DFT results

formula  case  method  remark  result
H_i near the a-HfO2/a-Al2O3 interface  1.1 Å into the amorphous Al2O3 from interface 1, bonded to 1 O at charge +1, bonded to 1 Al + 1 Hf at charge -1  HISS  one site in one model; its depth differs with its charge; the same calculation in HSE06 missed its lab check  Fermi level above the amorphous HfO2 VBM at which charge states +1 and -1 have equal formation energy 4.42 eV
oxygen vacancy near the a-HfO2/a-SiO2 interface  2.0 Å into the amorphous HfO2 from interface 1  HSE  one site in one model; a metastable level; a nearby site is lower; a lower state of another sort isn't counted; this method missed its lab check  Fermi level above the amorphous HfO2 VBM at which charge states +1 and 0 have equal formation energy 3.71 eV